First-principles data

InGaZnO4 in a low-density amorphous state at 5.24 g/cm³, Zn atom (neighbours O at 1.92, 1.92, 1.97 and 2.07 Å; nearest metal Zn at 2.92 Å), defect-free quenched configuration #5 / r²SCAN ΔSCF (remark: not checked against measurements; a learned potential made the glass) / Zn 2p core-level shift (CLS) from the mean Zn binding energy in the pristine film -0.26 eV